Calculated properties

We ran r²SCAN on PBEsol geometries on random substitution of tungsten by zirconium in cubic tungsten (Im-3m) (12.0 per 100 lattice sites) and found that its rough proportion of the projected density of states (PDOS) at the Fermi energy due to tungsten is 90 % and its rough proportion of the projected density of states (PDOS) at the Fermi energy due to zirconium is 10 %.

When random substitution of titanium by silver in orthorhombic titanium disilicide (Fddd) (2.9 per 100 lattice sites, or 9% of the Ti sites) is calculated with r²SCAN on PBEsol geometries, the rough proportion of the projected density of states (PDOS) at the Fermi energy due to titanium is 77 %, the rough proportion of the projected density of states (PDOS) at the Fermi energy due to silicon is 20 % and the rough proportion of the projected density of states (PDOS) at the Fermi energy due to silver is 3 %.